Simulation summary

We ran PBE+U on the wurtzite ZnSe (10-10) surface (P6$_{3}$mc, hexagonal) (13.8 Å film) and found that its E$_{vac}$ − E$_{VBM}$ is 5.9 eV. Experiment gives ZnSe (F-43m) an ionisation energy of 6.82 eV (vacuum-cleaved surface).